At the TASK level, magnesium on the aluminum site near the interface of a-Al2O3 on a-InGaZnO4 (z = 0.5 Å into a-Al2O3 (z = 0 at interface 2), bonding neighbors: 4 O) (remark: one site in one model; involves a charge at which the stack's own anions bond to each other; not converged with the cell's size; the same calculation in HSE06 missed its lab check) shows an effective correlation energy U (negative for negative-U behavior), charge state 0 of 0.53 eV.
According to DFT (r2SCAN), H_i near the HfO2/GaN(0001) interface (a-HfO2 on N-face GaN(000-1), interface 2, 4.6 Å into the a-HfO2, 1 O neighbours for q = +1, 3 Hf for q = -1) (remark: one site in one model; the H stays a proton, with its electrons on the stack's own atoms; the same calculation in HSE06 missed its lab check) has an effective correlation energy U (negative for negative-U behavior), charge state 0 of -2.41 eV.
At the HISS level, an N vacancy near the interface of Si3N4 on GaN(1-100) (6.3 Å into the GaN from interface 2, at a site bonded to 4 Ga) (remark: one site in one model; the same calculation in HSE06 missed its lab check) shows an effective correlation energy U (negative for negative-U behavior), charge state 0 of 0.08 eV.
According to hybrid DFT (HSE06), a Si vacancy near the Al2O3/4H-SiC(0001) interface (0.8 Å into 4H-SiC from interface 1, the Si face (0001) against Al2O3, site bonded to 3 C + 1 O) (remark: one site in one model; the defect moves or rebonds away from this site; includes a wider rearrangement of the stack; a broken-symmetry spin state; this method missed its lab check) has an effective correlation energy U (negative for negative-U behavior), charge state 0 of -0.74 eV and an effective correlation energy U (negative for negative-U behavior), charge state -1 of 0.23 eV.